pristine (001) facet of monoclinic-phase WO3, ordered monolayer of the carboxylic acid C12H24O2 (R-COOH → RCOO* + H*, R = undecyl, H* on a surface anion), packing density 3.69 molecules/nm², 2 per supercell / optB88-vdW on rev-vdW-DF2 geometries (remark: not checked against measurements; protons moved, so the layer isn't quite the equation's product) / average reaction energy per adsorbate (uncoated surface and gas as reference, negative = favourable): -2.63 eV
GeFBr⁺ + F + 2e⁻ channel in electron ionization of gaseous GeF2Br / CCSD(T)//ωB97X-D3(BJ) (remark: not checked against measurements) / thermochemical reaction threshold ΔE(0 K): 13.52 eV
the reaction TiCpCl3* + H* → TiCl3* + CpH* on N/Ti-terminated TiN(100) / harmonic transition-state theory on RPBE//rev-vdW-DF2 (remark: the saddle is only one stage's, and another may be higher; a lower minimum lies just before the saddle; DFT didn't follow the whole path) / log10 of the forward rate constant in site⁻¹ s⁻¹ at 200 °C and unit coverages: 4.6 / log10 of the forward rate constant in site⁻¹ s⁻¹ at 300 °C and unit coverages: 5.9 / log10 of the forward rate constant in site⁻¹ s⁻¹ at 400 °C and unit coverages: 6.8
amorphous form of InGaZnO4, Zn atom (bonded to 4 O; to 5 O without the defect; 3.78 Å from the defect) at an O vacancy holding two H (charge +2; as one H on metal and a hydroxyl; the missing O was bonded to 2 In, 1 Ga and 1 Zn; nearest metals In at 2.0 Å, Zn at 2.1 Å, Ga at 2.3 Å, In at 2.8 Å and Zn at 3.2 Å) / DFT-r2SCAN (remark: such values missed their lab check; a learned potential made the glass) / QCC C_Q for Zn-67: -23.3 MHz / asymmetry parameter of the nuclear quadrupole interaction: 0.35
nitrogen-on-oxygen substitutional defect in amorphous indium-gallium-zinc oxide (In:Ga:Zn molar ratio of 10:1:1), at an O site with original In–O bond lengths of 2.11, 2.18, 2.20 and 2.44 Å / DD-PBE0 (remark: a learned potential made the glass; not checked against measurements, and a related check on crystals missed; one site in one model) / (+/−) thermodynamic transition level below the conduction band edge: 0.42 eV / (+/−) thermodynamic transition level above the valence band edge: 2.20 eV
first intermediate in the aqueous cleavage of the Sn-O bond of Sn(OH)3-OSi(OH)3 (a cluster model of a silicate of Sn) by HF2⁻, 3 further explicit waters, etchant at 1 mol/L, a path on which the metal first binds the new group; at this point: with the bond whole and a new group other than water on the metal / B3LYP-D4/C-PCM / interatomic distance r(Sn-O) for the bond to the departing group: 2.020 Å / new-bond length d(Sn–F): 2.010 Å / bond angle between the newly attached and departing groups: 93 °
Pt in place of one Si atom 5.3 Å below the Si-terminated ZrSi2(021) surface, axes c < a < b / BEEF-vdW on rescaled rev-vdW-DF2 geometries (remark: the same calculation in rev-vdW-DF2 missed its lab check on pure metals) / E_sub (Pt replacing Si, solid Pt and Si as references): -0.06 eV
CH2C(O)O* + O* → CHC(O)O* + OH* on Rh(111) / harmonic transition-state theory on optB88-vdW//rev-vdW-DF2 (remark: the same calculation in rev-vdW-DF2 missed its lab check on barriers) / log10 of the forward rate constant in site⁻¹ s⁻¹ at 200 °C and unit coverages: -4.0 / log10 of the forward rate constant in site⁻¹ s⁻¹ at 300 °C and unit coverages: -1.0 / log10 of the forward rate constant in site⁻¹ s⁻¹ at 400 °C and unit coverages: 1.1 / log10(k_rev/s⁻¹) at 300 °C, per site at unit coverages: 2.9